First-principles data

[r²SCAN] Fe3GaSi2(20-21) surface (P6/mmm): workfunction = 4.58 eV
[r²SCAN] Mg3BN3(10-10) surface (P6_3cm): γ_surf = 1.21 J m⁻²